Relaxed structures from a DFT study of one Ar atom on free-standing graphene with a four-atom hole (one C and its three neighbours)

They can include metastable forms, forms that only their symmetry keeps from distorting, and reference structures, such as a clean host or a free molecule. Many lattices were held, and may come from another functional. Learned potentials proposed many of the starting structures, and made any amorphous part.

A sheet (1 Ar and 68 C atoms, net moment 1 μB), relaxed in r2SCAN+rVV10:
69
Lattice="14.7365 0 0 -7.3683 12.7622 0 0 0 14" pbc="T T F"
C 2.085 1.205 0.001
C 12.649 1.206 0.001
C 4.805 1.391 0.001
C 7.369 1.415 0.001
C 9.932 1.391 0.001
C 3.497 2.018 0.001
C 11.24 2.019 0.001
C -0.871 2.081 0.002
C 0.869 2.079 0.001
C 6.093 2.11 0.001
C 8.643 2.111 0.001
C -1.164 3.492 0.002
C 1.165 3.496 0.002
C 3.608 3.465 0.001
C 6.12 3.533 0
C 8.617 3.533 0.001
C 11.129 3.466 0.001
C -2.407 4.204 0.002
C 2.408 4.204 0.001
C 4.874 4.222 0
C 9.862 4.222 0.001
C 0.002 4.283 0.002
C 7.369 4.254 0
C -2.446 5.649 0.002
C 2.447 5.65 0.001
C 0.001 5.677 0.002
C 4.91 5.674 0
C 7.369 5.696 0
C 9.827 5.673 0.001
C -3.681 6.382 0.002
C -1.231 6.379 0.002
C 1.234 6.379 0.002
C 3.683 6.382 0.001
C 6.149 6.43 0
C 8.588 6.431 0.001
C -3.698 7.819 0.002
C -1.231 7.795 0.002
C 1.234 7.796 0.002
C 3.699 7.819 0.001
C 6.171 7.906 0.001
C 8.566 7.906 0.001
C -2.458 8.504 0.002
C 0.002 8.507 0.002
C 2.461 8.504 0.002
C -4.93 8.576 0.002
C 4.932 8.576 0.001
C 7.369 8.725 0.001
C -2.448 9.922 0.003
C 0.003 9.931 0.002
C 2.452 9.924 0.002
C -4.922 10.007 0.002
C 4.924 10.006 0.002
C 7.368 10.355 0.001
C -3.656 10.619 0.003
C -1.225 10.639 0.002
C 1.228 10.64 0.002
C 3.66 10.619 0.002
C -5.997 10.974 0.001
C 6.003 10.971 0.001
C -3.759 12.022 0.002
C 3.762 12.025 0.002
C -1.251 12.056 0.002
C 1.254 12.056 0.002
C -5.134 12.469 0.002
C 5.131 12.476 0.002
C -2.523 12.744 0.002
C 2.524 12.745 0.002
C 0.001 12.759 0.002
Ar -7.361 12.755 2.98

A sheet (1 Ar and 68 C atoms, net moment 1 μB), relaxed in r2SCAN+rVV10:
69
Lattice="14.7365 0 0 -7.3683 12.7622 0 0 0 14" pbc="T T F"
C 2.084 1.204 5.539
C 12.648 1.206 5.539
C 4.805 1.391 5.54
C 7.369 1.415 5.54
C 9.931 1.391 5.539
C 3.497 2.018 5.539
C 11.24 2.019 5.539
C -0.871 2.08 5.54
C 0.869 2.078 5.54
C 6.093 2.109 5.539
C 8.643 2.11 5.539
C -1.164 3.492 5.541
C 1.165 3.495 5.541
C 3.608 3.465 5.54
C 6.12 3.533 5.539
C 8.617 3.533 5.539
C 11.129 3.466 5.539
C -2.407 4.204 5.541
C 2.408 4.203 5.541
C 4.874 4.222 5.539
C 9.862 4.222 5.539
C 0.002 4.283 5.542
C 7.369 4.254 5.539
C -2.446 5.648 5.542
C 2.447 5.649 5.542
C 0.001 5.677 5.543
C 4.91 5.673 5.54
C 7.368 5.696 5.539
C 9.827 5.673 5.54
C -3.681 6.382 5.541
C -1.232 6.379 5.543
C 1.234 6.379 5.543
C 3.683 6.382 5.542
C 6.15 6.43 5.54
C 8.588 6.431 5.54
C -3.698 7.818 5.542
C -1.231 7.794 5.543
C 1.234 7.796 5.544
C 3.699 7.818 5.542
C 6.171 7.906 5.54
C 8.566 7.905 5.54
C -2.458 8.504 5.543
C 0.002 8.507 5.544
C 2.461 8.504 5.543
C -4.93 8.575 5.541
C 4.932 8.575 5.541
C 7.369 8.724 5.54
C -2.448 9.921 5.543
C 0.003 9.931 5.544
C 2.452 9.923 5.543
C -4.922 10.006 5.541
C 4.924 10.006 5.542
C 7.367 10.355 5.539
C -3.656 10.619 5.542
C -1.225 10.639 5.543
C 1.228 10.639 5.543
C 3.66 10.619 5.543
C -5.997 10.974 5.54
C 6.003 10.971 5.54
C -3.759 12.022 5.541
C 3.762 12.024 5.541
C -1.252 12.055 5.542
C 1.254 12.056 5.542
C -5.134 12.469 5.54
C 5.131 12.476 5.54
C -2.523 12.744 5.541
C 2.524 12.745 5.541
C 0.001 12.759 5.541
Ar 14.727 0.004 8.461
